Calculated properties

crystal, symmetry, case, theory, result
molybdenum monocarbide, P63/mmc, fixed MoN cell, HSE12s+SOC, average DOS within approximately ±0.4 eV of the Fermi level 0.255 states/eV per atom
Pt6Rh2CoSc3, C2/m, -1.2% isotropic strain within the (001) plane, r²SCAN, average DOS within approximately ±0.4 eV of the Fermi level 0.633 states/eV per atom; degree of spin polarisation around EF -10.29 %; highest spin magnetic moment among all atomic sites 2.123 μ_B; E_strained − E_unstrained 5.852 meV/atom; average of the two in-plane principal stresses (tension taken as positive) -5.281 GPa
AlIn2Sb3, Cmcm, -, r²SCAN, average DOS within approximately ±0.4 eV of the Fermi level 0.392 states/eV per atom
YSc3N2, P63/mmc, P = 4 GPa, r²SCAN, average DOS within approximately ±0.4 eV of the Fermi level 0.696 states/eV per atom
Al9NiRu2Mo4, P4mm, -, revTPSS, average DOS within approximately ±0.4 eV of the Fermi level 0.501 states/eV per atom
AuCu2GaS4, P1, -, GGA-PBEsol, average DOS within approximately ±0.4 eV of the Fermi level 0.565 states/eV per atom; total energy with respect to the I-42m-ordered phase 1.657 meV/atom
V6Ta4GeSi, P-3m1, +2% isotropic strain within the (0001) plane, r²SCAN, average DOS within approximately ±0.4 eV of the Fermi level 1.045 states/eV per atom; E_strained − E_unstrained 9.527 meV/atom; average of the two in-plane principal stresses (tension taken as positive) 4.487 GPa
Mo3VS7Se, Cm, -1% [001] uniaxial strain, optB88-vdW, average DOS within approximately ±0.4 eV of the Fermi level 0.313 states/eV per atom